SrCdZn [P-6m2] by r2SCAN meta-GGA => computed bandgap 0.00 eV
tetragonal LaBiO2Cl2 [P4/nmm, No. 129] by r²SCANh => computed bandgap 3.81 eV
monoclinic potassium sodium manganese chloride K2NaMnCl6 [P21/c, No. 14] by r²SCAN+U => computed bandgap 0.60 eV
monoclinic Fe2GeO5 [Cc, No. 9] by r²SCAN+U => ΔH_f -1.74 eV per atom